Crystal & System & Method & Remark & Result \\
\hline
gas-phase reaction GaMe2(vinyl) → GaMe2 + vinyl & - & a collision-limit estimate on ωB97M-V//PBE0-D3(BJ) & not checked against measurements & upper bound on log10(k∞/s⁻¹) at 200 °C -20.3; upper bound on log10(k∞/s⁻¹) at 300 °C -13.5; upper bound on log10(k∞/s⁻¹) at 400 °C -8.7 \\
Si(110) surface with all other sites capped by H & band of the Si-H stretch of SiH bonded to three Si (3 modes per cell) at the reacting site before the step SiH2Cl* → SiH* + HCl(g) (at two bonded surface atoms (Si-SiH2Cl and Si-H)), simulation cell of 1.3 nm² & r2SCAN+rVV10 & not checked against measurements; this method's intensities are noisy on Si and Ge, and weak ones by twofold or more & surface-normal component of the infrared intensity per cell 23 km/mol \\
near-interfacial V_O in an amorphous Al$_2$O$_3$/InGaZnO$_4$ bilayer, both layers amorphous & 1.6 Å into the amorphous InGaZnO4 from interface 2, total charge +2, reaction: H in the O vacancy + H on a nearby anion → the vacancy + H2 & r2SCAN + harmonic transition-state theory & one path at one site in one model; an end point may not be fully relaxed; the products have a lower arrangement; only H's modes are counted, with one too many at the saddle; no tunnelling; not checked against measurements & hydrogen-to-deuterium isotope effect on the backward reaction rate at 125 °C 1.6; hydrogen-to-deuterium isotope effect on the backward reaction rate at 400 °C 1.4 \\
free-standing Hf$_{0.5}$Zr$_{0.5}$O$_2$ slab (parent phase: monoclinic P21/c, orientation: (100), cation layers: 6) & layered Hf/Zr ordering, 2 adsorbed H$_2$O per face, 27 Å² surface cell & HSE06 on r2SCAN+rVV10 geometries & the same calculation in r2SCAN+rVV10 missed its lab check & surface formation energy (mean of both faces, relative to the crystal and free H2O at 0 K) 0.0 J/m^2; E$_{ads}$ per H$_2$O on the clean slab (negative if exothermic) -1.489 eV \\
gadolinium and tantalum co-doped HfO$_2$, monoclinic P21/c polymorph, 3.12% and 3.12% of cation sites respectively & zero external stress, random alloy modelled by one Hf$_{30}$GdTaO$_{64}$ SQS & PBEsol & not checked against measurements & energy relative to the polar orthorhombic Pca2_1 phase -56.1 meV per formula unit \\
a-SiO$_2$ with a surface OH coverage of 4.1 per nm² & Mo(C6H6)2 adsorbed on a full inhibitor layer of bis(dimethylamino)dimethylsilane (bound by SiMe2(NMe2)2 + H* → SiC4H12N* + C2H7N; 2.1 per nm²), supercell area of 1.45 nm² & transition-state theory on r2SCAN+rVV10 & not checked against measurements; a structure isn't fully relaxed; one patch of a glass that a learned potential made; the slab has a lower form; with estimated vibrations & activation energy of non-dissociative desorption at 250 °C (Arrhenius) 0.60 eV; base-10 logarithm of the Arrhenius A factor for non-dissociative desorption in s⁻¹ at 250 °C 16.4; log10 of the first-order rate constant for molecular desorption in s⁻¹ at 150 °C 9.2; log10 of the first-order rate constant for molecular desorption in s⁻¹ at 250 °C 10.6; log10 of the first-order rate constant for molecular desorption in s⁻¹ at 350 °C 11.5 \\
3C-silicon carbide & hydrogen in an interstitial position neighboring hydrogen in an interstitial position (H$_\text{i}$–H$_\text{i}$), energetically preferred configuration in each charge state & HSE06 & the pair may not be bound; it may have changed its form; not checked against measurements & charge transition level ε(+2/0) relative to the VBM at -2% biaxial strain in the (001) plane, most favorable defect orientation 0.847 eV \\
amorphous Al$_2$O$_3$ with 7.2 F/nm² & reaction Al* + 3 F* + 3 C2H6(g) → Al vacancy + Al(C2H5)3(g) + 3 HF(g) at a top Al atom (originally bonded to 2 O and 2 F), cell area 1.11 nm² & rev-vdW-DF2//r2SCAN+rVV10 & r2SCAN+rVV10 missed its lab check on which materials etch; one patch of a glass that a learned potential made; the surface is metastable, as it has a lower form & energy of the overall reaction per atom removed 8.75 eV \\